r2SCAN + T-matrix and Boltzmann transport run on 3C-SiC in F4̄3m, tin substitutional on silicon (Sn_{Si}), electrically neutral, 1x10^20 defects/cc (remark: this method missed its lab check) finished: mean inverse phonon lifetime at 2 THz from the defect mass difference alone = 0.89 ns⁻¹, mean inverse phonon lifetime at 3 THz from the defect mass difference alone = 7.1 ns⁻¹, mean inverse phonon lifetime at 4 THz from the defect mass difference alone = 52 ns⁻¹, mean inverse phonon lifetime at 6 THz from the defect mass difference alone = 320 ns⁻¹, mean inverse phonon lifetime at 8 THz from the defect mass difference alone = 82 ns⁻¹, mean inverse phonon lifetime at 12 THz from the defect mass difference alone = 59 ns⁻¹